| Compound | Symmetry | Case | Method | Remark | Result |
|---|---|---|---|---|---|
| pristine monoclinic HfO2(-111) | - | one impact of a neutral 50 eV Ar atom, incident along the normal, on a line that passes 0.80 Å from O 1.2 Å below the top and 1.59 Å from Hf 1.2 Å below the top, slab at 0 K | PBEsol on r2SCAN geometries | not checked against measurements; one trajectory, not a mean | lasting energy change (of the relaxed slab holding the Ar and whatever left it, at rest, over the untouched slab and the free projectile) 4.83 eV |
| bare Mo(110) surface | - | reaction [CH3O3S]* + Mo(CO)6 → [CH3O3S]Mo(CO)5* + CO at a full inhibitor layer of methanesulfonic acid (bound by MeSO3H → CH3SO3* + ½ H2; 5.9 per nm²), less one molecule per cell,, cell footprint 1.54 nm², gas pressure set to 10 Pa | transition-state theory on rev-vdW-DF2//r2SCAN+rVV10 | not checked against measurements; the reference layer relaxed to a lower form; with estimated vibrations | log10 of the net rate per site in s⁻¹ at 150 °C, ignoring competing reactions -12.5; log10 of the net rate per site in s⁻¹ at 250 °C, ignoring competing reactions -10.8; log10 of the net rate per site in s⁻¹ at 350 °C, ignoring competing reactions -9.6 |
| Si2N2O with an amorphous structure | - | reaction Si-O + NH3 → Si-NH2 + H-O of one molecule with one Si-O bond, attack at Si bearing 2 O and 2 N, leaving O attached to 2 Si with a bond angle of 89°, at one 1.67 Å bond selected for a low-energy product | r2SCAN+rVV10 | a learned potential made the glass | zero-point energy correction to the pre-reaction complex energy (relative to the free gas and the empty glass) 0.18 eV |
| rock salt GaN with Mg on 12.5% of the cation sites and compensating vacancies on 4.17% of the N sites | - | stress-free, one quasi-random Ga42Mg6N46 cell | r2SCAN+rVV10 | this method missed its lab check | energy referenced to the wurtzite polymorph 598.7 meV per formula unit |
| gas-phase silylation Ir(acac)(CO)2 + Si2H6 → Ir(SiH3)(CO)2 + SiH3OC(CH3)(CHC(CH3)(O)) | - | acac: acetylacetonate | ωB97X-D3(BJ) | - | r_Ir–Si (new bond in product 1) 2.30 Å; Mayer bond order (MBO) of the newly formed Ir–Si bond in the first product 1.12; Hirshfeld atomic charge of iridium in product 1 -0.03 e |
| α-GeTe | R3m | Ta atom occupying a Ge lattice site, using elemental reference phases for the atomic chemical potentials | HSE06 | a hybrid suits this metal reservoir poorly; not checked against measurements | formation energy (E_F = E_g/2) 0.95 eV; equilibrium charge state for a mid-gap Fermi level 0.00 e; E_form at the VBM (q = +3) 0.40 eV; E_form at the VBM (q = +1) 0.66 eV; E_form at the VBM (q = 0) 0.95 eV |
| amorphous SiCN:H with a hydrogen content of 39 at.% (simulation cell Si36N22C28H54) | - | reaction Si-N + H2S → Si-SH + H-N of one molecule with one Si-N bond, local geometry of one site picked for a low-energy final state: 1.79 Å bond from the attacked Si (4 N ligands) to the leaving N (bound to 3 Si, angles to the bond 112° and 127°) | r2SCAN+rVV10 | this method missed its lab check on reaction energies; the glass is a bond-switching model | ΔE_rxn (vs. free molecule + empty glass, negative = favourable) -1.25 eV |
| gas-phase DI channel e⁻ + Nb(O)H2 → 2e⁻ + Nb(O)H⁺ + H | - | - | PBE0-D3(BJ)//ωB97X-D3(BJ) | not checked against measurements | 0 K thermochemical threshold energy 10.42 eV |
| Pca21-phase ZrO2 doped with 3.12% Al and 3.12% Y (cation-site basis) and containing 1.56% compensating O vacancies (O-site basis) | - | σ = 0, single SQS configuration, Zr30AlYO63 | HSE06 on r2SCAN+rVV10 geometries | not checked against measurements | calculated band gap (counting any defect levels) 5.2 eV |
| W interstitial inside the layer of free-standing monolayer 2H-WTe2 | - | - | rev-vdW-DF2 | not checked against measurements | binding energy of the free neutral atom to the sheet (positive if bound) 6.28 eV |
| bond-switch-generated a-SiO2 of normal density | - | one Kr atom, lowest-energy site in one cell, centered 3.6 Å from the nearest atom of the pristine glass, shortest contact Kr–O 3.61 Å | r2SCAN+rVV10 | not checked against measurements; the glass is a bond-switching model | binding energy of the dissolved species in the host (free gas as zero, negative if bound) -0.30 eV; zero-point vibrational energy (ZPVE) correction to the solution energy 0.00 eV |
| amorphous In-Ga-Zn oxide (In:Ga:Zn = 2:1:3) | - | O atom (neighbours Zn at 1.88 Å (which has 4 O), Zn at 1.93 Å (3 O), In at 2.13 Å (6 O); 2.49 Å from the defect) at interstitial H (charge 0; as H on metal; nearest metals Zn at 1.6 Å, Zn at 1.7 Å, Zn at 1.9 Å, Zn at 3.2 Å and Zn at 3.2 Å) | HSE06 on r2SCAN geometries | a learned potential made the glass; the structure isn't a minimum in HSE06; this form is never the stable one in HSE06 | ¹⁷O isotropic hyperfine coupling constant -25.0 MHz; smallest-magnitude ¹⁷O A-tensor principal component -7.8 MHz; intermediate-magnitude ¹⁷O A-tensor principal component -8.1 MHz; largest-magnitude principal value of the ¹⁷O hyperfine tensor -59.2 MHz |
| gaseous SbHCl⁻ | - | singlet, anion of: chlorohydridoantimony | ωB97X-D3(BJ) | - | Sb–H interatomic distance 1.719 Å; Sb–Cl interatomic distance 2.468 Å; angle subtended at Sb by Cl and H 92 ° |
| amorphous indium-zinc oxide (1:3 In:Zn) | - | O atom (bonded to 4 Zn; 3.03 Å from the defect) at interstitial H (charge -1; as a hydroxyl; nearest metals Zn at 2.4 Å, In at 2.5 Å, Zn at 2.6 Å, In at 2.6 Å and Zn at 2.8 Å) | LAK on r2SCAN geometries | such values missed their lab check; a learned potential made the glass; metals trap two of the electrons, and in HSE06 such forms are almost never as stable as charge +1; includes a lasting rearrangement of the glass | ¹⁷O quadrupole coupling constant (C_Q) 2.00 MHz |
| SiH3I(ads) → SiH2I(ads) + H(ads) on Si-terminated TaSi2(10-12) | - | - | RPBE//rev-vdW-DF2 | it probably has a faster way to split; the saddle is mainly another motion than the bond's breaking; the reactant is unbound in this method, so this means little; the top lies below the separated reactants or products | forward barrier E_a,fwd, referenced to the adsorbed reactant -0.03 eV |
| gas-phase dissociation ZnF(acac) → Zn(acac) + F | - | acac: acetylacetonato | B2GP-PLYP-D3(BJ)//ωB97X-D3(BJ) | not checked against measurements | D_0 5.29 eV |
| a 5-layer stack of WSe2 in AbA BcB AbA BaB CbC stacking | - | sites lettered from the bottom, anions in capitals | rev-vdW-DF2 | not checked against measurements | V_2 − V_1 (mean electrostatic potential at each layer's atoms, layers numbered from the bottom) -40.7 mV; V_3 − V_2 (mean electrostatic potential at each layer's atoms, layers numbered from the bottom) 50.6 mV; V_4 − V_3 (mean electrostatic potential at each layer's atoms, layers numbered from the bottom) 1.6 mV; V_5 − V_4 (mean electrostatic potential at each layer's atoms, layers numbered from the bottom) 41.8 mV |
| the gas-phase reaction NbF5 + NH3 → NbF4(NH2) + HF | - | - | CCSD(T)//PBE0-D3(BJ) | not checked against measurements | enthalpy change of the reaction at 298 K 45.4 kJ/mol |
| h-BN | P6_3/mmc | Na atom occupying a B lattice site | HSE06 | - | d_min(Na–N), q = +1 2.24 Å; displacement of Na from the lattice site in charge state +1 1.38 Å; d_min(Na–N), q = 0 2.23 Å; displacement of Na from the lattice site in charge state 0 1.33 Å; d_min(Na–N), q = -1 2.22 Å; displacement of Na from the lattice site in charge state -1 1.21 Å |
| the gas-phase dissociation ZnMeF⁻ → ZnF + CH3⁻ | - | - | ωB97M-V//ωB97X-D3(BJ) | not checked against measurements; the ion is at best metastable; a dipole-bound anion wouldn't show in this basis | D(0 K) 3.17 eV |
| amorphous In-Ga-Zn-O (In:Ga:Zn = 1:3:6) | - | Zn atom (with a share of the trapped electrons; neighbours O at 1.90, 2.06 and 2.10 Å; nearest metal In at 2.58 Å; 5.87 Å from the defect) at an O vacancy holding one H (charge -1; as H on metal; the missing O was bonded to 1 In, 1 Ga and 1 Zn; nearest metals Ga at 2.1 Å, Zn at 2.3 Å, Zn at 3.1 Å, In at 3.4 Å and Zn at 3.5 Å) | r2SCAN | such values missed their lab check; a learned potential made the glass; it may ionize in a larger cell; metals trap two of the electrons, and in HSE06 such forms are almost never as stable as charge +1; the sign means little, as η is near 1 | ⁶⁷Zn C_Q -17.9 MHz; η (EFG) 0.92 |
| tetragonal PbTiO3 | - | Ta at an interstitial site | DD-RSH-CAM | a lower state may be missing; a less sure level; an unsure finite-size correction; the guest may have taken a host atom's site; this method missed its lab check on levels | PL FWHM (300 K, hole capture, initial charge +4) 0.68 eV |
| β-Si3N4(0001) with surface group densities of 6.0 nm⁻² (OH) and 6.0 nm⁻² (NH) | - | reaction Mo(CO)6 → Mo(CO)5* + CO, cell footprint 1.50 nm², gas pressure set to 10 Pa | transition-state theory on ωB97M-V//r2SCAN+rVV10 | r2SCAN+rVV10 missed its lab check on sticking probabilities; the slab has a lower form | log10 of the net rate per site in s⁻¹ at 150 °C, ignoring competing reactions -10.3; log10 of the net rate per site in s⁻¹ at 250 °C, ignoring competing reactions -8.4; log10 of the net rate per site in s⁻¹ at 350 °C, ignoring competing reactions -7.0; log10 of the net rate per site in s⁻¹ at 450 °C, ignoring competing reactions -6.0 |
| orthorhombic Pca2₁ ZrO2 with Ge on 12.5% of cation sites, the dopants ordered in consecutive neighbouring cation planes perpendicular to the polar phase's a axis | - | σ = 0, Zr28Ge4O64 simulation cell, monodomain, direction 1 = longest axis, direction 3 = +P defined from the fluorite structure | r2SCAN+rVV10 | - | clamped-ion piezoelectric constant e33 0.53 C m⁻²; piezoelectric tensor component e33, internal-displacement contribution -2.06 C m⁻²; clamped-ion elastic constant C33 425 GPa |
| TiN(111), with a full layer of O in the places of the next N, and H on one O in three, carrying the product of O-H* + RuCp2 → O-Ru(C5H5)* + CpH | - | reaction Ru(C5H5)* + H2 → RuH(C5H5)* + H* (with that H on an atom that held the fragment), 0.93 nm² surface unit cell | RPBE//r2SCAN+rVV10 | not checked against measurements | activation energy E_a referenced to the adsorbed state 0.79 eV; E_TS − E(separated reactants) 0.80 eV; reaction energy from the separated reactants to the adsorbed products 0.66 eV |
| gas-phase dissociative ionization e⁻ + YMeCl2 → YCl2 + CH3⁺ + 2 e⁻ | - | - | B2GP-PLYP-D3(BJ)//ωB97X-D3(BJ) | not checked against measurements | 0 K thermochemical threshold energy 12.55 eV |
| TiSi2 | Fddd | 0.2 at.% excess Si, with a the shortest axis and c the longest | r2SCAN + transition-state theory with r2SCAN vibrations | this method missed its lab check on diffusion in compounds; leaves out a mechanism that could be faster; a lower path may exist | E_a(Si, ∥ c, 300 °C) for net transport, non-tracer 1.66 eV; log₁₀ of the c-axis Si diffusivity for net mass transport (not the tracer diffusivity) in cm²/s at 100 °C -25.1; log₁₀ of the c-axis Si diffusivity for net mass transport (not the tracer diffusivity) in cm²/s at 300 °C -17.3; log₁₀ of the c-axis Si diffusivity for net mass transport (not the tracer diffusivity) in cm²/s at 400 °C -15.1; D_0,c(Si), net-transport diffusivity, not tracer 0.002 cm²/s; activation volume of the non-tracer, net-transport diffusivity of Si in the [001] direction 0.30 atomic volumes |
| amorphous In-Ga-Zn-O (In:Ga:Zn = 1:4:1) | - | O atom (bonded to 2 In and 1 Ga; 2.58 Å from the defect) at interstitial H (charge +1; as a hydroxyl; nearest metals Ga at 2.5 Å, Zn at 2.5 Å, In at 3.0 Å, Ga at 3.4 Å and In at 3.4 Å) | HSE06 on r2SCAN geometries | such values missed their lab check; a learned potential made the glass | ¹⁷O quadrupole coupling constant (C_Q) 4.48 MHz |
| elementary step N2_ads → 2 N_ads at the Si-terminated CoSi2(111) surface | - | - | r2SCAN+rVV10//rev-vdW-DF2 | the same calculation in rev-vdW-DF2 missed its lab check; the surface itself rearranges; a much lower path may exist | forward barrier E_a,fwd, referenced to the adsorbed reactant 2.14 eV; saddle-point energy with respect to the gaseous reactant 2.04 eV |
| bare W(110) versus amorphous Si3N4 with 4.3 NH2 and 4.3 NH per nm² | - | initial uptake of HfCl4 after the inhibitor 1,3-diisopropylimidazol-2-ylidene (100 Pa; a full layer wherever it stays), precursor at 10 Pa | transition-state theory on r2SCAN+rVV10 (no better than guessing on published processes) | this method missed its lab check on sticking probabilities; first steps on ideal surfaces, not a film's selectivity; one patch of a glass that a learned potential made; the slab has a lower form; this approach missed its lab check on selectivity; uptake on Si3N4 may be too high; uptake on W(110) may be too high | log10 of the relative uptake rate on W(110) versus Si3N4 at 150 °C 0.0; log10 of the relative uptake rate on W(110) versus Si3N4 at 250 °C 0.0; log10 of the relative uptake rate on W(110) versus Si3N4 at 350 °C 0.0 |
| silicon (100) surface in the 2×1 reconstruction with one fluorine atom at each end of every dimer | - | etch step F2(g) → F (on a further Si and a further Si) + F (on a further Si), with the surface's Si-Si parted (the first reaction of F2 near the Si-O back bond of (*O)2(*SiF)SiF; O inserted in two of its back bonds), 1.18 nm² supercell | transition-state theory on RPBE//r2SCAN+rVV10 | r2SCAN+rVV10 missed its lab check on barriers; another bond may react more easily; the saddle may be that of another motion | log₁₀[r(1 Torr, 25 °C)/s⁻¹] for reaction from the gas phase (r per free site) -0.7; log₁₀[r(1 Torr, 250 °C)/s⁻¹] for reaction from the gas phase (r per free site) 1.2; log₁₀[r(1 Torr, 600 °C)/s⁻¹] for reaction from the gas phase (r per free site) 2.3 |
| Li2PdAl | F-43m | - | PBEsol | not checked against measurements | EPC constant λ 0.356; transport e-ph coupling strength λ_tr 0.374; Allen-Dynes logarithmic average phonon frequency 18.2 meV |